1. Ge2RaRh2 (I4/mmm): GGA-PBEsol phonon-limited resistivity at 300 K along the best direction 12.19 μΩ cm, ratio of the highest to the lowest resistivity by direction 2.57, phonon-limited resistivity at 77 K by Ziman's formula 3.69 μΩ cm, rise of the phonon-limited resistivity with temperature at 300 K 0.36 % per K, Drude lifetime of the electrons at 300 K 24.6 fs, plasma energy in PBEsol 3.11 eV
2. Ga5PtSc (P4/mmm): GGA-PBEsol phonon-limited resistivity at 300 K along the best direction 15.89 μΩ cm, ratio of the highest to the lowest resistivity by direction 2.42, resistivity at 300 K of a square wire 8 nm wide 25.3 μΩ cm
3. HfTiTcB2 (Pmc21): r²SCAN phonon-limited resistivity at 300 K along the best direction 7.30 μΩ cm, ratio of the highest to the lowest resistivity by direction 3.82, phonon-limited resistivity at 77 K by Ziman's formula in r2SCAN 1.04 μΩ cm, rise of the phonon-limited resistivity with temperature at 300 K in r2SCAN 0.443 % per K, Drude lifetime of the electrons at 300 K in r2SCAN 23.3 fs, plasma energy in r2SCAN 3.85 eV
4. Li2Pt (P-3m1): r²SCAN phonon-limited resistivity at 300 K along the best direction 2.78 μΩ cm, ratio of the highest to the lowest resistivity by direction 5.49, phonon-limited resistivity at 77 K by Ziman's formula in r2SCAN 1.07 μΩ cm, rise of the phonon-limited resistivity with temperature at 300 K in r2SCAN 0.37 % per K, Drude lifetime of the electrons at 300 K in r2SCAN 23.0 fs, plasma energy in r2SCAN 5.90 eV
5. Heusler Co2MnTi (Fm-3m): GGA-PBEsol phonon-limited resistivity at 300 K along the best direction 13.96 μΩ cm, mean spin polarisation of a current that phonons alone scatter -24 %, size of the mean spin polarisation of a current that phonons alone scatter 24 %, largest spin polarisation along any direction of a current that phonons alone scatter 24 %
6. SrLaOs2N4 (P4/mmm): r²SCAN phonon-limited resistivity at 300 K along the best direction 7.50 μΩ cm, ratio of the highest to the lowest resistivity by direction 3.87, phonon-limited resistivity at 77 K by Ziman's formula in r2SCAN 1.32 μΩ cm, rise of the phonon-limited resistivity with temperature at 300 K in r2SCAN 0.429 % per K, Drude lifetime of the electrons at 300 K in r2SCAN 12.5 fs, plasma energy in r2SCAN 6.27 eV
7. half-Heusler MgPdSb (F-43m): GGA-PBEsol phonon-limited resistivity at 300 K along the best direction 10.00 μΩ cm, ratio of the highest to the lowest resistivity by direction 1.00, phonon-limited resistivity at 77 K by Ziman's formula 1.77 μΩ cm, rise of the phonon-limited resistivity with temperature at 300 K 0.35 % per K, Drude lifetime of the electrons at 300 K 12.7 fs, plasma energy in PBEsol 6.21 eV
8. AcPt2Sb2Sr (P-3m1): r²SCAN phonon-limited resistivity at 300 K along the best direction 16.61 μΩ cm, ratio of the highest to the lowest resistivity by direction 83.38, phonon-limited resistivity at 77 K by Ziman's formula in r2SCAN 5.18 μΩ cm, rise of the phonon-limited resistivity with temperature at 300 K in r2SCAN 0.345 % per K, Drude lifetime of the electrons at 300 K in r2SCAN 16.0 fs, plasma energy in r2SCAN 3.52 eV
9. CaRu2Si2 (I4/mmm): GGA-PBEsol phonon-limited resistivity at 300 K along the best direction 14.60 μΩ cm, ratio of the highest to the lowest resistivity by direction 2.83, phonon-limited resistivity at 77 K by Ziman's formula 2.32 μΩ cm, rise of the phonon-limited resistivity with temperature at 300 K 0.39 % per K, Drude lifetime of the electrons at 300 K 30.2 fs, plasma energy in PBEsol 2.95 eV
10. Li3PdTl2 (P4/mmm): GGA-PBEsol phonon-limited resistivity at 300 K along the best direction 10.61 μΩ cm, ratio of the highest to the lowest resistivity by direction 1.43, phonon-limited resistivity at 77 K by Ziman's formula 2.47 μΩ cm, rise of the phonon-limited resistivity with temperature at 300 K 0.35 % per K, Drude lifetime of the electrons at 300 K 8.3 fs, plasma energy in PBEsol 7.09 eV
11. Mg2Pd5Zn3 (P4/mmm): r²SCAN phonon-limited resistivity at 300 K along the best direction 4.48 μΩ cm, ratio of the highest to the lowest resistivity by direction 1.15, phonon-limited resistivity at 77 K by Ziman's formula in r2SCAN 0.89 μΩ cm, rise of the phonon-limited resistivity with temperature at 300 K in r2SCAN 0.355 % per K, Drude lifetime of the electrons at 300 K in r2SCAN 23.2 fs, plasma energy in r2SCAN 6.57 eV
12. Ca2Cu3NaSb3 (P-6m2): GGA-PBEsol phonon-limited resistivity at 300 K along the best direction 14.78 μΩ cm, ratio of the highest to the lowest resistivity by direction 16.03, phonon-limited resistivity at 77 K by Ziman's formula 4.10 μΩ cm, rise of the phonon-limited resistivity with temperature at 300 K 0.351 % per K, Drude lifetime of the electrons at 300 K 21.0 fs, plasma energy in PBEsol 3.29 eV